Calculated properties

At the vdW-DF-cx level, orthorhombic KLaZr2O6 in Pmm2, no. 25 (remark: doubtful) shows an effective mass of electrons of 0.70 m0. At the PBEsol level, rhombohedral ordered Hg0.5Cd0.5Se0.5Te0.5 in R3m, no. 160 shows a volume per atom of 24.8 Å^3/atom. According to PBEsol, tetragonal BaNi2As2 (+2.25% biaxial strain in the (001) plane) has a volume per atom of 19.7 Å^3/atom. According to PBEsol, 2H-silicon carbide in P6_3mc, no. 186 (-1.2% uniaxial strain along [1-100]) has an a-axis length of 3.052 Å, a unit cell dimension c of 5.055 Å, a D_calc of 3.242 g/cm^3, an average nearest-neighbor distance of 1.873 Å, a smallest first-neighbour distance of carbon of 1.873 Å and a longest C–X distance (X = first-shell neighbor) of 1.897 Å. As measured, unstrained SiC (2H (wurtzite), P63mc) has a = 3.08, c = 5.05 Å. As measured, unstrained SiC (2H wurtzite, P63mc) has a density of 3.2 g/cm³ (single crystal, X-ray density, X-ray diffraction). According to PBEsol, tetragonal Zr3CN2 in I4/mmm, no. 139 has a D_calc of 7.157 g/cm^3, an average nearest-neighbor distance of 2.286 Å, an a-axis length of 3.245 Å, a unit cell dimension c of 13.83 Å and a mean Zr-site bond distance (CN = 6) of 2.298 Å. According to PET-MAD-S 1.6 (machine-learned potential), ZrSiS in P4/nmm (+0.8% biaxial strain in the (110) plane) has a lowest zone-centre optic mode frequency (negative when imaginary) of 130.5 cm^-1. According to HSE06@PBE, tetragonal Sn2GaTaO6 in P4/mmm, no. 123 has a theoretical E_gap of 2.59 eV. At the PBE level, cubic Nb2Fe21C6 in Fm-3m, no. 225 shows a largest atomic spin magnetic moment of 2.470 Bohr magnetons. According to MACE-MPA-0+D3(BJ) (machine-learned potential), In3GaS4 in P3m1 has an incompressibility of 33 GPa. At the PBEsol+U level, ZnIn2Se4 in Ama2 shows a theoretical E_gap of 0.76 eV. As measured, ZnIn2Se4 (defect chalcopyrite, I-4) has a band gap of 1.82 eV (298 K). According to WC, monoclinic FeNiGeSi in P2_1, no. 4 has a theoretical E_gap of 0.00 eV. According to PBE, trigonal ordered W0.5Mo0.5B2 in P-3m1, no. 164 (+2.4% biaxial strain in the (0001) plane, other dimensions held) has a density of states within about 0.4 eV of the Fermi energy of 0.292 states/eV per atom. At the MS2 level, monoclinic ordered NiPdSi1.5Ge0.5 in Pm, no. 6 (on the lattice of Pt2Pd2Si3Ge) shows a theoretical E_gap of 0.00 eV. According to PBE, Ru2PtNi in P2/m (at 5 GPa) has a density of states within about 0.2 eV of the Fermi energy of 1.423 states/eV per atom and an average Fermi velocity of 3.189 10⁵ m/s. At the HSE06@PBE level, hexagonal ZrSiC2 in P6_3mc, no. 186 shows a theoretical E_g (direct) of 1.673 eV. At the LAK level, Ca3AsSb in Pmm2 (+2% biaxial strain in the (001) plane, other dimensions held) shows an effective mass of electrons of 0.79 m0.